Simulation summary

| compound | space group | functional | result |
|---|---|---|---|
| C₂₂H₁₆Cl₂CuN₈O₈ | P-1 | r2SCAN+rVV10 | density of states effective mass for electrons 16 m_e; conduction band effective density of states N_c at room temperature 1.6e+21 per cm³; ΔE to next CB (same spin) 0.68 eV; absolute energy difference between the majority- and minority-spin conduction band edges 0.64 eV; effective hole mass for density of states calculations 15 m_e; effective density of states at the valence band edge at room temperature 1.5e+21 per cm³ |
| Ba4PbO5 | I4 | DFT (r2SCAN) | density of states effective mass for electrons 1.3 m_e; conduction band effective density of states N_c at room temperature 3.7e+19 per cm³; gap to the next-higher conduction band 0.37 eV; effective mass (holes) 2.1 m_e; effective hole mass for density of states calculations 8.3 m_e; effective density of states at the valence band edge at room temperature 6e+20 per cm³ |
| SrAg5F8 | I-4m2 | DFT (r2SCAN) | density of states effective mass for electrons 5.6 m_e; conduction band effective density of states N_c at room temperature 3.4e+20 per cm³; ΔE to next CB (same spin) 1.59 eV; effective mass (holes) 6.1 m_e; effective hole mass for density of states calculations 7.4 m_e; effective density of states at the valence band edge at room temperature 5.1e+20 per cm³ |
| At2 Gd2 Ge1 | R-3m | r2SCAN+rVV10 | density of states effective mass for electrons 1.9 m_e; conduction band effective density of states N_c at room temperature 6.5e+19 per cm³; ΔE to next CB (same spin) 0.00 eV; effective mass (holes) 0.99 m_e; effective hole mass for density of states calculations 1.6 m_e; effective density of states at the valence band edge at room temperature 5.1e+19 per cm³ |
| C17H20F2N4O3S | P1 | r2SCAN+rVV10 | density of states effective mass for electrons 5.3 m_e; conduction band effective density of states N_c at room temperature 3.1e+20 per cm³; gap to the next-higher conduction band 0.21 eV; effective mass (holes) 9.8 m_e; effective hole mass for density of states calculations 8.0 m_e; effective density of states at the valence band edge at room temperature 5.7e+20 per cm³ |
| sodium hexafluorocobaltate(III) | P2₁/c | r2SCAN+U | density of states effective mass for electrons 23 m_e; conduction band effective density of states N_c at room temperature 2.8e+21 per cm³; ΔE to next CB (same spin) 0.00 eV; effective mass (holes) 34 m_e; effective hole mass for density of states calculations 16 m_e; effective density of states at the valence band edge at room temperature 1.6e+21 per cm³ |
| Ca1 O8 P2 Ru1 | C2/m | DFT (r2SCAN) | density of states effective mass for electrons 14 m_e; conduction band effective density of states N_c at room temperature 1.4e+21 per cm³; ΔE to next CB (same spin) 0.04 eV; effective mass (holes) 9.0 m_e; effective hole mass for density of states calculations 8.0 m_e; effective density of states at the valence band edge at room temperature 5.7e+20 per cm³ |
| Fe(SeO4)Cl | P4/nmm | r2SCAN+U | density of states effective mass for electrons 13 m_e; conduction band effective density of states N_c at room temperature 1.2e+21 per cm³; ΔE to next CB (same spin) 0.00 eV; effective mass (holes) 3.7 m_e; effective hole mass for density of states calculations 7.3 m_e; effective density of states at the valence band edge at room temperature 5e+20 per cm³ |
| F8 Fr2 Zn3 | C2/m | DFT (r2SCAN) | density of states effective mass for electrons 0.44 m_e; conduction band effective density of states N_c at room temperature 7.4e+18 per cm³; gap to the next-higher conduction band 2.23 eV; effective mass (holes) 8.4 m_e; effective hole mass for density of states calculations 9.2 m_e; effective density of states at the valence band edge at room temperature 7e+20 per cm³ |
| Au1 Cl1 Rb2 | Cmcm | r2SCAN+rVV10 | density of states effective mass for electrons 1.2 m_e; conduction band effective density of states N_c at room temperature 3.2e+19 per cm³; gap to the next-higher conduction band 1.60 eV; effective mass (holes) 0.82 m_e; effective hole mass for density of states calculations 1.5 m_e; effective density of states at the valence band edge at room temperature 4.6e+19 per cm³ |
| KHgF4 | I4/mcm | DFT (r2SCAN) | density of states effective mass for electrons 37 m_e; conduction band effective density of states N_c at room temperature 5.6e+21 per cm³; ΔE to next CB (same spin) 0.00 eV; effective hole mass for density of states calculations 29 m_e; effective density of states at the valence band edge at room temperature 3.8e+21 per cm³; energy offset ΔE to the next same-spin valence band 0.00 eV |
| Ba1 Ce1 Cl8 Na2 | P2/m | r2SCAN+rVV10 | density of states effective mass for electrons 16 m_e; conduction band effective density of states N_c at room temperature 1.6e+21 per cm³; gap to the next-higher conduction band 0.03 eV; effective mass (holes) 1.3 m_e; effective hole mass for density of states calculations 4.0 m_e; effective density of states at the valence band edge at room temperature 2e+20 per cm³ |